DFT results

Hf2Pt9Ga (space group P4/mmm) by r2SCAN meta-GGA => cell volume per atom 16 Å^3/atom
hexagonal C1 Nb2 P1 (space group P63/mmc, #194) by r2SCAN meta-GGA => EFG V_zz (P) -1.50 ×10²¹ V/m², η_Q(P) 0.00
triclinic Mg1 O10 V4 (space group P-1, #2) by r²SCAN+U => ⟨V_Bader⟩(Mg) 4.8 Å3, ⟨V_Bader⟩(V) 7.5 Å3, ⟨V_Bader⟩(O) 15.3 Å3
monoclinic Ga9 Rh2 (space group Pc, #7) by r2SCAN meta-GGA => σ_abs/V for a small spherical nanoparticle in water at λ = 400–700 nm 8.8 μm²/μm³, σ_abs/V for a small spherical nanoparticle in water at λ = 700–1350 nm 3.1 μm²/μm³
tetragonal In1 Pt7 Si2 (space group I4/mmm, #139) by r2SCAN meta-GGA => resistivity–mean free path product along the worst axis 19.9 ×10⁻¹⁶ Ω m²
Al4Si2O8(OH)F3 (space group Pc) by r2SCAN meta-GGA => Al 3p electron count per atom (filled states) 0.6, aluminum 3p band centre (filled states only, valence band top at zero) -4.53 eV, H 1s electron count per atom (filled states) 0.3, hydrogen 1s band centre (filled states only, valence band top at zero) -5.77 eV, Si 3p electron count per atom (filled states) 0.9, silicon 3p band centre (filled states only, valence band top at zero) -4.52 eV
MgHgP2O7 (space group P-1) by r²SCAN shifted to the HSE06 gap => photon energy at which the direct absorption coefficient reaches 1 μm⁻¹ 4.63 eV, calculated absorption threshold measured from the band-gap energy 0.72 eV, photon energy at which the direct absorption coefficient reaches 10 μm⁻¹ 5.50 eV, linear absorption coefficient (direct transitions, 589 nm) 0.00 per μm, maximum theoretical PV efficiency for a 0.5-micrometer-thick absorber (direct absorption only) 0.0 %
orthorhombic Cr1 Ga1 V6 (space group Amm2, #38) by r2SCAN meta-GGA => E_form -0.1 eV atom⁻¹
Rb2Na3TlI6 (space group C2/m) by r²SCAN+rVV10 => formation energy relative to the convex hull 19 meV per atom, E_coh 2.75 eV atom⁻¹, ρ 4.27 g/cm³, spin-orbit-corrected formation energy per atom -1.382 eV atom⁻¹
triclinic CoCm2(SO4)2(TeO3)2 (space group P-1, #2) by r²SCAN+U => electron density-of-states effective mass 8.9 m_0, N_c at 300 K 6.6e+20 cm^-3, separation between the lowest conduction band and the next one of the same spin 0.32 eV, separation between the spin-up and spin-down conduction band minima 0.40 eV, hole mass 12 m_0, hole density-of-states effective mass 7.5 m_0
tetragonal Pt15 Sn1 Zn4 (space group P4/mmm, #123) by r2SCAN meta-GGA => σ_abs/V for a small spherical nanoparticle in water at λ = 400–700 nm 12 μm²/μm³, σ_abs/V for a small spherical nanoparticle in water at λ = 700–1350 nm 4.3 μm²/μm³
monoclinic Cs4 Ge4 O17 Pa3 (space group C2/m, #12) by r2SCAN meta-GGA => E_form -2.7 eV atom⁻¹
C12H9BrCl2N2O4 (space group P-1) by r²SCAN+rVV10 => shortest C–Br distance 1.86 Å
monoclinic Se3 Sn1 (space group P21/m, #11) by r²SCAN+rVV10 => solar absorptance at zero transmittance 49 %, visible light transmittance of a 10 nm film 28 %, hyperbolic window width 0.00 eV, mean ε2 over 800–2500 nm (interband only, no Drude term) 26
Y3Rh2B2N3 (space group I4/mmm) by r2SCAN meta-GGA => real part of the dielectric constant at a wavelength of 633 nm 5.3, imaginary permittivity ε″ at 633 nm 6.2
ZnInGa6 (space group Pmm2) by r2SCAN meta-GGA => L* value 83, a* (CIELAB colour) 1, CIELAB yellow-blue coordinate b* -9, CIE 1976 a,b chroma 9